Simulation summary

Within r2SCAN+rVV10 shifted to the HSE06 gap, C$_2$PN$_3$Cl$_4$ [Cmcm] is found to have a refractive index n$_a$ at 589 nm of 1.68, a refractive index for 589 nm light polarised parallel to the b-axis of 1.92 and a n$_c$(589 nm) of 1.86.
Measurements on Ge (Fd-3m) find a refractive index of 4.01 (IR window material) and a refractive index of 4 (rounded). Ge(oP32) was studied in r2SCAN shifted to the HSE06 gap, where its refractive index n$_a$ at 589 nm equals 5.13, its refractive index for 589 nm light polarised parallel to the b-axis equals 4.81 and its n$_c$(589 nm) equals 5.14.
hafnium zirconium iridium arsenide (HfZrIr$_2$As$_2$) [Pm] was studied in r2SCAN shifted to the HSE06 gap, where its refractive index for 589 nm light polarised parallel to the b-axis equals 4.30, its refractive index at 589 nm in a direction 8° from the a axis equals 4.32 and its refractive index (589 nm, nearly ⊥ ab plane) equals 4.33.
Within r2SCAN+rVV10 shifted to the HSE06 gap, rubidium actinium neptunium sulfide (Rb$_3$Ac$_3$NpS$_8$) [R$\bar{3}$m] is found to have a n$_o$(589 nm) of 2.12 and a n$_c$(589 nm) of 1.98.
cesium thallium cadmium bromide (Cs$_2$TlCd$_2$Br$_7$) [I4/mmm] was studied in r2SCAN+rVV10 shifted to the HSE06 gap, where its n$_o$(589 nm) equals 1.97 and its n$_c$(589 nm) equals 1.98.
C6H9F6NdO9 [P-1] was studied in r2SCAN+rVV10 shifted to the HSE06 gap, where its refractive index at 589 nm in a direction 38° from the a axis equals 1.48, its refractive index n for 589 nm light polarised at 39° to the c axis equals 1.51 and its RI at 589 nm (vibration direction 15° from b) equals 1.60.
calcium chromium fluoride (Ca$_2$CrF$_6$) [P4$_2$/mnm] was studied in r2SCAN+U shifted to the HSE06 gap, where its n$_o$(589 nm) equals 1.45 and its n$_c$(589 nm) equals 1.46.
Within r2SCAN+rVV10 shifted to the HSE06 gap, sodium cerium neptunium telluride (Na$_2$CeNpTe$_4$) [P2/m] is found to have a refractive index at 589 nm normal to the ab plane of 2.75, a refractive index for 589 nm light polarised parallel to the b-axis of 3.17 and a refractive index n$_a$ at 589 nm of 3.63.
Cs2KZrF6 [R-3] was studied in r2SCAN shifted to the HSE06 gap, where its n$_o$(589 nm) equals 1.53 and its n$_c$(589 nm) equals 1.78.
Within r2SCAN shifted to the HSE06 gap, CuVO3F [P-1] is found to have a RI at 589 nm (vibration direction 33° from b) of 2.14, a refractive index at 589 nm in a direction 33° from the a axis of 2.38 and a refractive index n for 589 nm light polarised at 5° to the c axis of 2.53.
Within r2SCAN+rVV10 shifted to the HSE06 gap, barium lanthanum uranium phosphide (Ba₃La₂UP₆) [C2/m] is found to have a refractive index at 589 nm in a direction 4° from the a axis of 3.49, a refractive index (589 nm, nearly ⊥ ab plane) of 3.35 and a refractive index for 589 nm light polarised parallel to the b-axis of 3.82.
cesium cobalt rhodium sulfide (Cs$_2$CoRhS$_4$) [Fddd] was studied in r2SCAN+rVV10 shifted to the HSE06 gap, where its refractive index n$_a$ at 589 nm equals 2.83, its refractive index for 589 nm light polarised parallel to the b-axis equals 2.28 and its n$_c$(589 nm) equals 2.03.